Simulation summary

Formula; System; Theory; Remark; Base-10 logarithm of the forward reaction rate constant in s⁻¹ at 200 °C; Base-10 logarithm of the forward reaction rate constant in s⁻¹ at 300 °C; Base-10 logarithm of the forward reaction rate constant in s⁻¹ at 400 °C
reaction chd* → cyclo[CH2CHCHCHCHCH]* + H* on Mo(110) precovered with 10.7 CO per nm²; 1.12 nm² cell, chd: 1,3-cyclohexadiene; harmonic transition-state theory on rev-vdW-DF2; "this method missed its lab check on clean surfaces' barriers; may be too fast, as any rise to the separated fragments isn't counted"; 5.8; 6.5; 7.0